Computed values

Within optB88-vdW//rev-vdW-DF2, CH3CHC* → CH2CHC* + H* on the Al-terminated Al3Ta(110) surface (remark: the same calculation in rev-vdW-DF2 missed its lab check) is found to have an activation barrier from the adsorbed reactant of 1.30 eV.
the electron-impact fragmentation of MoH(CO)2 gas into the anion MoH(CO)⁻ and the cation CO⁺ was studied in r2SCAN-D4//ωB97X-D3(BJ) (remark: not checked against measurements; a ground state's spin is unsure), where its thermochemical threshold energy at 0 K equals 14.79 eV.
An O atom (bonded to 3 In and 1 Zn; 3.83 Å from the defect) at an O vacancy (charge +2; the missing O was bonded to 2 In and 1 Zn; nearest metals Zn at 2.0 Å, In at 2.4 Å, In at 2.5 Å, In at 3.4 Å and In at 3.5 Å) in a-InGaZnO (In:Ga:Zn = 5:1:3) was studied in r2SCAN (remark: not checked against measurements; a learned potential made the glass; without the cell's charged background, about 0.2 eV higher per unit of positive charge; with the core hole its sign may differ), where its initial-state O 1s binding-energy shift (relative to its element's mean in the defect-free film) equals -0.02 eV and its initial-state O 1s binding-energy shift (relative to the same atom without the defect) equals 0.00 eV.
the Mo(110)/w-Al0.75Sc0.25N(0001)/Mo(110) capacitor in short circuit (abrupt-interface single-domain slab with 8 cation planes, minority cations forming ordered zigzag chains, film lattice imposed in plane on bcc Mo) was studied in TASK on r2SCAN+rVV10 geometries (remark: the same calculation in HSE06 missed its lab check; the electrode is strained by up to 6.3%), where its electron barrier (interface that the polarization points away from) equals 1.75 eV, its electron barrier (interface that the polarization points toward) equals 2.62 eV, its hole barrier (interface that the polarization points away from) equals 3.11 eV and its hole barrier (interface that the polarization points toward) equals 2.24 eV.
a single gas-phase pair of neutral Li and Y atoms (spin treatment: unrestricted, state: lowest found) was studied in scalar-relativistic r2SCAN, where its expectation value of S² (0.8 Å apart) equals 2.02, its expectation value of S² (0.9 Å apart) equals 2.03, its expectation value of S² (1 Å apart) equals 2.03, its expectation value of S² (1.1 Å apart) equals 2.04, its expectation value of S² (1.2 Å apart) equals 2.06 and its expectation value of S² (1.3 Å apart) equals 2.07.
Within ωB97M-V//ωB97X-D3(BJ), the gas-phase dissociative electron attachment e⁻ + AsH2(OiPr) → AsH(OiPr) + H⁻ (remark: not checked against measurements) is found to have a thermochemical threshold energy at 0 K of 2.14 eV.
Within transition-state theory with Eckart tunneling on PW6B95-D3(BJ)//ωB97X-D3(BJ), MoO2Br2 + SiH2Cl2 → MoO2BrCl + SiH2BrCl (gas-phase ligand exchange) (remark: not checked against measurements) is found to have a log10 of the rate constant in cm³ molecule⁻¹ s⁻¹ (100 °C, high-pressure limit) of -29.4, a log10 of the rate constant in cm³ molecule⁻¹ s⁻¹ (200 °C, high-pressure limit) of -26.4, a log10 of the rate constant in cm³ molecule⁻¹ s⁻¹ (300 °C, high-pressure limit) of -24.4 and a log10 of the rate constant in cm³ molecule⁻¹ s⁻¹ (400 °C, high-pressure limit) of -22.9.
nitrogen incorporated in place of oxygen in an amorphous In-Zn-O network (In-to-Zn ratio of 2 to 1) (O site originally coordinated by four In atoms at 2.07, 2.15, 2.23 and 2.52 Å) was studied in r2SCAN (remark: a learned potential made the glass; not checked against measurements, and a related check on crystals missed; the RPA puts such levels lower in energy; one site in one model), where its transition level below conduction band (+1/-1) equals 0.01 eV.
L10 TiGa ((110) single crystal, transport along [001], fully diffuse surface scattering (p = 0)) was studied in r2SCAN + a Boltzmann size-effect model (remark: not checked against measurements; its bulk resistivity comes from a calculation that missed its lab check), where its thin-film resistivity at 295 K (5 nm thick) equals 38.5 μΩ cm, its thin-film resistivity at 295 K (10 nm thick) equals 31.7 μΩ cm and its thin-film resistivity at 295 K (20 nm thick) equals 28.0 μΩ cm.
Within HISS + transition-state theory with r2SCAN prefactors, H_i defect in amorphous In-Ga-Zn oxide, cation ratio In:Ga:Zn = 1:4:1 (average over samples) (remark: a learned potential made the glass; the activation energy is too high, to judge by measurements) is found to have an activation energy of the defect's diffusivity (charge +1, 100 to 400 °C) of 1.51 eV.
Within ωB97M-V/SMD//B3LYP-D4 with 12 explicit outer waters and a learned potential's vibrations, the aqueous conversion of [In(C2H7NO)(OH)(H2O)3]²⁺ (octahedral, singlet, ligand bound by 1 alcohol OH and 1 amine N, protonated at coordinated alcohol O) to [In(C2H8NO)(OH)2(H2O)3]²⁺ (octahedral, singlet, ligand bound by 1 alcohol OH, protonated at amine N and coordinated alcohol O) (balanced by liquid water; ligand, in any protonation state: ethanolamine) (remark: not checked against measurements; unsure by about 10 kJ/mol; a species may have a lower form) is found to have a standard Gibbs energy change at 25 °C of 2.0 kJ/mol.
the gas-phase dissociative ionization e⁻ + Ru(OAc) → Ru⁺ + OAc + 2 e⁻ was studied in ωB97M-V//ωB97X-D3(BJ) (remark: not checked against measurements; an atom's spin-orbit lowering may be too small), where its thermochemical threshold energy at 0 K equals 10.80 eV.
Gd_Si in diamond cubic Si [#227] was studied in HSE06 (remark: not checked against measurements), where its highest stable charge equals 1 e and its lowest stable charge equals -1 e.
C–B bond scission in BC* to give C* and B* on Mo(110) was studied in r2SCAN+rVV10//rev-vdW-DF2 (remark: not checked against measurements), where its reaction energy (each species adsorbed separately) equals 0.38 eV.
Within PBE0-D3(BJ)/SMD//B3LYP-D4 with no outer waters and a literature proton hydration energy, the aqueous-phase deprotonation [Ru(NH3)5(H2O)]³⁺ → [Ru(NH3)5(OH)]²⁺ + H⁺ (remark: the same calculation in ωB97M-V/SMD missed its lab check; the method's mean absolute error on like measurements is 4.1 log units) is found to have a pKa at 25 °C of 0.8.
Within rev-vdW-DF2//r2SCAN+rVV10, the reaction Al(OH)2* + F* + H2O(g) → Al(OH)3* + HF(g) at a top Al atom (originally bonded to 3 O and 3 F) on fluorinated α-Al2O3(0001), θ(F) = 15.3 nm⁻² (1.37 nm² supercell) (remark: not checked against measurements) is found to have a reaction energy of the ligand's uptake of 0.31 eV.
the gas-phase dissociative electron attachment e⁻ + GaMe(OEt) → GaMe + OEt⁻ was studied in PBE0-D3(BJ)//ωB97X-D3(BJ) (remark: not checked against measurements), where its thermochemical threshold energy at 0 K equals 0.75 eV.
W(110) with adsorbed CH3CH2I was studied in detailed balance with unit sticking on rev-vdW-DF2 (remark: this method missed its lab check on binding energies), where its log10 of the desorption rate constant in s⁻¹ (200 °C) equals 2.3, its log10 of the desorption rate constant in s⁻¹ (300 °C) equals 4.7 and its log10 of the desorption rate constant in s⁻¹ (400 °C) equals 6.3.
Within HSE06, O vacancy with 2 added H atoms near the amorphous HfO2/amorphous InGaZnO4 interface (5.7 angstroms inside the HfO2 (amorphous) from interface 1) (remark: one site in one model; a lower structure may be missing; the passivant doesn't stay bonded at the defect; includes a wider rearrangement of the stack; not checked against measurements) is found to have a binding energy (positive if bound) relative to 2 separate atoms of interstitial H 5.6 Å into the amorphous HfO2 (Fermi level at the VBM of amorphous InGaZnO4) of 0.15 eV, a binding energy (positive if bound) relative to 2 separate atoms of interstitial H 5.6 Å into the amorphous HfO2 (Fermi level at mid-gap of amorphous InGaZnO4) of 0.15 eV and a binding energy (positive if bound) relative to 2 separate atoms of interstitial H 5.6 Å into the amorphous HfO2 (Fermi level at the CBM of amorphous InGaZnO4) of 0.15 eV.
The band of the symmetric N-H stretch of weakly hydrogen-bonded NH2 bonded to Si (one mode per cell) at the reacting site after the step N-H* + SiMe2(NMe2)2 → N-SiMe2(NMe2)* + HNMe2 on β-phase Si3N4 (0001) surface with areal densities of 6.0 NH2/nm² and 6.0 NH/nm² (1.5 nm² surface cell) was studied in PBEsol (remark: the product may have lower forms), where its mean length of the stretching bonds equals 1.025 Å.
the gas-phase dissociative electron attachment e⁻ + AsH(OMe) → As(OMe) + H⁻ was studied in r2SCAN-D4//ωB97X-D3(BJ) (remark: not checked against measurements), where its thermochemical threshold energy at 0 K equals 2.15 eV.
2H-phase MoSe2 (P63/mmc) with 2% Nb-for-Mo substitution (dopant concentration 3.2×10²⁰ cm⁻³) (non-SOC calculation, bulk layered phase, ordered array of charge-neutral dopants, undoped lattice constants from r2SCAN+rVV10) was studied in LAK on r2SCAN+rVV10 geometries (remark: the same calculation in HSE06 missed its lab check), where its optical effective mass of the holes equals 0.972 m_e and its unscreened plasma energy equals 0.677 eV.
Within ωB97X-D3(BJ), gaseous TaI4⁺ (singlet, cation of: tantalum tetraiodide) is found to have a zero-point energy of 0.083 eV, a lowest harmonic wavenumber of 57 cm-1 and a highest harmonic wavenumber of 276 cm-1.
Within ωB97M-V//ωB97X-D3(BJ), the gas-phase dissociation RuH2(PF3)4⁻ → RuH(PF3)4⁻ + H (remark: not checked against measurements) is found to have a dissociation energy at 0 K of 0.48 eV.